DFT results

## monoclinic Cs₂CaSnO₄ (P2₁/m, monoclinic)
r2SCAN results
mass per unit volume: 4.74 g/cm³
atomisation energy per atom: 4.35 eV/atom

## tetragonal CdZn(SCN)₄ (I4̄, tetragonal)
r2SCAN results
remark: without LO-TO splitting
maximum zone-center phonon frequency (no LO-TO splitting): 2225 cm^-1

## tetragonal K₂PdH₂ (I4/mmm, tetragonal)
r2SCAN results
V/N: 20.6 Å3/atom

## rhombohedral Sb₂TeSe₂ (R3̄m, rhombohedral)
r2SCAN+rVV10 results
formation enthalpy: -0.20 eV/atom

## tetragonal Mn₃Fe₆Al₃C₂ (P4/mmm, tetragonal)
r2SCAN results
calculated energy band gap: 0.00 eV

## tetragonal RbZn₂Sb₂ (I4/mmm, tetragonal)
phonons alone in PBEsol, at 300 K results
300 K mean free path of conduction electrons: 7.4 nm

## YNb3O6 (P-62m), temperature: 600
r2SCAN results
κL along the highest-κ direction at 600 K (r2SCAN, BTE): 18.21 W/m·K
worst-direction phonon thermal conductivity kph at 600 K (Boltzmann transport, r2SCAN): 7.19 W/m·K
r2SCAN Boltzmann-transport lattice thermal conductivity anisotropy (highest/lowest direction) at 600 K: 2.53
Tr(κL)/3 of the isotopically pure material at 600 K (BTE, r2SCAN functional): 14.56 W/m·K
mean relative spectral width of the phonon modes at 600 K from Boltzmann transport theory at the r²SCAN level: 1.0 %
thermal-conductivity-weighted median phonon mean free path at 600 K from r2SCAN BTE calculations: 20.2 nm

## rhombohedral Na₂BeSb (R3̄m, rhombohedral)
r2SCAN results
magnetic moment: 0.00 Bohr magnetons per atom

## rhombohedral CsRhSeS (R3m, rhombohedral)
r2SCAN+rVV10 results
V/N: 23.6 Å3/atom

## trigonal Cd₂Ru(CN)₆ (P3̄1m, trigonal)
r2SCAN+rVV10 results
lowest optic-mode frequency ω_opt,min: 70 cm^-1
frequency of the highest optical mode at the Γ point (LO–TO splitting included): 2168 cm^-1
total width Δω of the hyperbolic spectral ranges: 145 cm^-1
lowest polar phonon frequency: 105 cm^-1

## orthorhombic ZnSO₄ (Cmcm, orthorhombic)
HSE06 results
calculated smallest valence-to-conduction band separation at the same k-point: 6.41 eV

## orthorhombic BaGe (Cmcm, orthorhombic)
linear response in PBEsol results
electron-phonon interaction constant λ: 0.23

## cubic K₂Au (Fm3̄m, cubic), wavelength: 633, thickness: 10
PBE, for the best-conducting or the mean polarisation results
lowest plasmon energy (best-conducting or mean polarization): 2.46 eV

## orthorhombic LaYAu (Pnma, orthorhombic)
PBEsol results
direction-averaged CLTE (PBEsol, full QHA, T = 300 K): 9.8 10⁻⁶/K
magnitude ratio of negative to positive mode contributions to the CTE at room temperature (PBEsol): 3 %

## cubic PdGaGe (F4̄3m, cubic)
r2SCAN+rVV10 results
magnetic moment: 0.00 Bohr magnetons per atom

## rhombohedral Rb₂Sn₂O₃ (R3̄m, rhombohedral)
HSE06 results
formation enthalpy: -1.40 eV/atom

## tetragonal Lu₅Pd₂Bi (I4/mcm, tetragonal)
r2SCAN+rVV10 results
mass per unit volume: 11.26 g/cm³
decomposition energy (negative if stable): -7 meV atom⁻¹
atomisation energy per atom: 5.03 eV/atom
electronic DOS g(EF): 0.49 per eV per atom

## CuBr (Fm-3m)
HSE06 results
calculated smallest valence-to-conduction band separation at the same k-point: 3.69 eV
mass per unit volume: 6.02 g/cm³
measured: CuBr (F-43m): band gap 2.94 eV (298 K); CuBr (γ, F-43m): density 5.132 g/cm³ (289 K, pycnometry)

## cubic CaMg (Pm3̄m, cubic)
r2SCAN results
mass per unit volume: 1.71 g/cm³
decomposition energy (negative if stable): 18 meV atom⁻¹
atomisation energy per atom: 1.98 eV/atom
electronic DOS g(EF): 0.78 per eV per atom

## Na3VO4 (Pmn21)
r2SCAN results
formation enthalpy: -2.34 eV/atom
measured: Na3VO4 (phase not stated): formation enthalpy -1763.5 kJ/mol, or -2.2847 eV/atom (298 K)

## YO(NO3) (Pmmn), element: O
r2SCAN, initial state alone results
average O 1s binding energy in the initial-state approximation: 527.79 eV
span of 1s core-level energies over all oxygen sites without final-state effects: 2.81 eV

## 3R-TaS₂
optB86b-vdW results
mass per unit volume: 7.01 g/cm³
decomposition energy (negative if stable): -5 meV atom⁻¹
electronic DOS g(EF): 0.79 per eV per atom
measured: TaS2 (hexagonal): density 6.86 g/cm³ (298 K)

## trigonal Eu₂SnCl₆ (P3̄m1, trigonal)
r2SCAN+rVV10 results
mass per unit volume: 4.32 g/cm³
atomisation energy per atom: 4.05 eV/atom

## trigonal LiMnSe₂ (P3m1, trigonal)
r2SCAN results
current spin polarization: 100 %
lowest intraband plasma frequency over all polarization directions: 1.63 eV
maximum plasma frequency over all directions: 2.80 eV
ρλ: 28.3 10⁻¹⁶ Ω m²
best-axis ρλ product: 22.3 10⁻¹⁶ Ω m²
ρλ along the worst axis: 62.7 10⁻¹⁶ Ω m²

## tetragonal LaPt₂Be₂C (I4/mmm, tetragonal)
PBEsol results
magnetic moment: 0.00 Bohr magnetons per atom

## orthorhombic MgIrH₃ (Cmcm, orthorhombic)
PBEsol results
mass per unit volume: 8.53 g/cm³
electronic DOS g(EF): 0.17 per eV per atom

## monoclinic HgNiS₂ (P2₁/c, monoclinic)
r2SCAN+rVV10 results
total (electronic + ionic) dielectric constant: 17.0

## orthorhombic Cs₃Pd₂Ge₂Br (Cmcm, orthorhombic)
r2SCAN+rVV10 results
magnetic moment: 0.00 Bohr magnetons per atom

## CdThSe3 (Cmcm)
r2SCAN results
ε∞: 8.93

## hexagonal Hg₃SbS₄Cl (P6₃mc, hexagonal)
r2SCAN results
ion-clamped dielectric constant (r²SCAN): 6.97

## ZnGeSbP (P2221)
r2SCAN+rVV10 results
me*: 0.28 mₑ

## CuAsTe2 (P63mc)
PBE results
magnetic moment: 0.00 Bohr magnetons per atom